[SOGGA] Al4In2As5P (space group No. 156): effective mass of electrons = 0.16 m0
[HSE06+D3] C7H5AtO2 (space group No. 4): density = 2.976 g/cm^3, avg. NN distance rNN = 1.205 Å, lattice constant a = 4.294 Å, unit cell dimension b = 5.869 Å, lattice parameter c = 14.69 Å, conventional unit cell angle β = 93.05 degrees
[r²SCAN] perovskite-type Mn4C, +1.2% [001] uniaxial strain (remark: doubtful): volume per atom = 12.3 Å³ per atom
[GGA-PBEsol] zinc mercury selenide (Zn3HgSe4) (space group No. 25) (remark: without LO-TO splitting): highest phonon wavenumber at q = 0 (without LO–TO splitting) = 221 1/cm
[B3LYP] LaFCl2 (space group R3m), +1.5% uniaxial strain along [1-100], other dimensions held: calculated band gap = 6.27 eV
[WC] PtN2 (space group Pa-3), -1.6% biaxial strain in the (001) plane (remark: doubtful): effective mass of electrons = 0.56 m0
[r²SCAN] intermetallic Mn4Co3Pd (space group No. 123): enthalpy of formation = -0.23 eV per atom
[WC] CuFeC5N6O (space group No. 107), +1.6% biaxial strain parallel to (110), zero out-of-plane strain: max. atomic spin moment ms = 0.621 μB